Simulation summary

r2SCAN meta-GGA gives tetragonal V₃B₂ (space group P4/mbm) (-0.8% biaxial strain in the (001) plane) (remark: doubtful: two programs disagree under PBEsol) a R at 589 nm of 53.93 %, an extinction coefficient at 589 nm of 3.180 and an extinction coefficient at 193 nm of 2.416.
PET-OMat-S+D3(BJ) (machine-learned potential) predicts that Hf4ZrS10 (space group C2/m) (+3% shear strain between [010] and [001]) has an energy difference ΔE with respect to the unstrained lattice of 2.976 meV atom⁻¹ and a shear component of the stress tensor of 1.485 GPa.
r2SCAN meta-GGA gives cubic Tl₂RbAsF₆ (space group Fm3̄m) a CBM effective mass of 0.75 mₑ.
GLLB-SC gives monoclinic MgHg₂S₃ (space group Cm) a calculated electronic band gap of 1.42 eV.
DFT (PBEsol) gives orthorhombic CuPtNi₂Al₂ (space group Amm2) (-0.8% uniaxial strain along [001]) a cell volume per atom of 12.4 Å³ per atom.
SevenNet-0 (machine-learned potential) predicts that La2NiSn (space group Pnma) (remark: doubtful: it relaxed to a cell whose proportions differ from the given one's by over 8%) has a Hill shear modulus of 10.35 GPa, a Young's modulus (Voigt–Reuss–Hill average) of 28.84 GPa, a ν_H of 0.393, a polycrystalline longitudinal elastic wave velocity v_l of 2.966 km/s, a polycrystalline transverse sound velocity of 1.245 km/s and a Debye temperature from elastic constants of 137.6 K.
PET-MAD-S 1.6 (machine-learned potential) predicts that BeCdHgS3 (space group Cm) has a cell volume per atom of 21.2 Å³ per atom.
MACE-MPA-0 (machine-learned potential) gives tetragonal IrPtCo₃Al₅ (space group P4mm) an elastic stiffness coefficient c44 of 110.3 GPa, a ν_H of 0.312, a polycrystalline longitudinal elastic wave velocity v_l of 5.926 km/s, a polycrystalline transverse sound velocity of 3.096 km/s and a Debye temperature from elastic constants of 442.8 K.
PBEsol+DMFT predicts that Cr2PdTe6 (space group P-31m) has a highest long-lived on-site d-electron moment in the paramagnetic (PM) phase of 3.129 μB and a largest instantaneous d-shell magnetic moment of 3.387 μB.
DFT-LDA gives SrPd2B2 (space group Fddd) (remark: doubtful: it includes the strain energy of another functional's geometry) an E_form of -0.28 eV per atom.
DFT (PBEsol) predicts that orthorhombic Pt₅PdGe₃ (space group Amm2) has an E_form of -0.41 eV per atom.
PBEsol+U gives cubic Ba₃PbO₅ (space group P4̄3m) a calculated smallest valence-to-conduction band gap at the same k-point of 0.787 eV.